SevenNet-l3i5 (machine-learned potential) predicts that Ti<sub>5</sub>In intermetallic (P-62m) ((0001) biaxial strain, ε = -0.5%) (remark: without LO-TO splitting) has a highest zone-center phonon of 192 cm⁻¹.